rev-vdW-DF2 run on Sb_5 on clean MgO(100), putative global minimum, unreacted with the surface (remark: the same calculation in r2SCAN+rVV10 missed its lab check) finished: average adatom–adatom binding energy per atom of the cluster, isolated-adatom reference (positive = attractive) = 1.72 eV, reaction energy for cluster(N) → cluster(N−1) + isolated adatom, all adsorbed = 1.11 eV, E_b = (E_slab + n E_atom − E_cluster/slab)/n = 2.42 eV, E_frag (3 + 2 atoms, fragments adsorbed) = 1.55 eV
RPBE//r2SCAN+rVV10 run on bare rutile GeO2(110) slab, etch step *GeBr2 + HBr(g) → *GeBr2-Br + H (on 1 O) (HBr splitting its H-Br bond; once the site has reacted with 2 HBr), simulation cell of 1.07 nm² (remark: not checked against measurements; sensitive to the slab's thickness) finished: E_a (from the adsorbed state) = 0.85 eV, E(TS) − E(separated reactants) = 0.92 eV, overall energy barrier (largest rise from any state to a later one) = 0.92 eV
r2SCAN ΔSCF on r2SCAN+rVV10 geometries run on adsorbate-free (111) surface of CoSi2 with Si/Co/Si as its top three atomic layers, Al atom (bonded to C and 2 Cl, and to Co of the surface) of intact adsorbed AlMeCl2, adsorbed at an areal density of 0.91/nm² (remark: its lab check passed, but had no case like this; its calibration, in a metal, may not carry over; at best metastable, as a reacted form is lower) finished: Al 2p3/2 core-level binding energy relative to E_F (calibrated against one experimental peak) = 73.48 eV
HSE06 on r2SCAN geometries run on amorphous In-Ga oxide (In:Ga = 1:2), Ga atom (bonded to 4 O; to 5 O without the defect; 3.05 Å from the defect) at interstitial H (charge -1; as a hydroxyl; nearest metals In at 2.5 Å, In at 2.5 Å, In at 2.5 Å, Ga at 2.9 Å and Ga at 3.1 Å) (remark: such values missed their lab check; a learned potential made the glass; metals trap two of the electrons, and in HSE06 such forms are almost never as stable as charge +1; includes a lasting rearrangement of the glass) finished: ⁷¹Ga quadrupolar coupling constant C_Q = 20.3 MHz
ωB97M-V/SMD//B3LYP-D4 run on the aqueous cleavage of the Zn-O bond of Zn(OH)(H2O)2-OZn(OH)(H2O)2 (a cluster model of an oxide of In, Ga, Zn or Sn, such as IGZO or ITO) by acetic acid, 3 further explicit waters, etchant at 1 mol/L, an alternative to the lowest path found, a path on which the metal first binds the new group (remark: this method missed its lab check; the metal has fewer neighbors than in many solids, so may react far more easily than its film; the metal may hold too few waters; ωB97M-V's barriers on metals are below measured ones; forms with a further bridge, which can be much lower, were left out) finished: effective activation Gibbs energy at 25 °C (maximum rise above the lowest preceding minimum, reactants included) = 38.5 kJ/mol
rev-vdW-DF2 run on alpha-cristobalite SiO2 (101) surface carrying 4.9 × 10¹⁴ single silanols/cm², band of the bend of OH bonded to Hf and Si (mixed with the Si-O stretch of OH bonded to Si; bend of OH bonded to Si; the higher in wavenumber of 2 such; 2 modes per cell) at the reacting site before the step Hf-O-H* + AlMe3 → Hf-O-AlMe2* + CH4 (earlier: HfCl4 binds at O-H and loses Cl as HCl, then H2O replaces the grafted group's Cl with OH, releasing HCl (three times)), in-plane cell area of 1.6 nm² (remark: such values missed their lab check in r2SCAN+rVV10) finished: mean harmonic wavenumber weighted by IR intensity = 981 cm⁻¹
PBEsol run on surface-hydroxylated α-Al2O3(0001) with bridge-bonded OH at an areal density of 15.3 nm⁻², band of the bend of OH bonded to two Al (the highest in wavenumber of 4 such; 4 modes per cell) at the reacting site after the step O-H* + MoF6 → O-MoF5* + HF, in-plane cell area of 1.4 nm² (remark: not checked against measurements; the product may have lower forms; rough, from few k-points) finished: infrared intensity per cell, sum of the two in-plane polarizations = 660 km/mol
PBEsol run on Mg atom at the [1-100]-axis symmetric tilt grain boundary on the (11-23) plane of hcp Ru, 1 solute atom per 0.83 nm² (remark: the same calculation in r2SCAN missed its lab check) finished: min E_seg vs. substitutional solute in bulk Ru (E_seg < 0: segregation favored) = -1.33 eV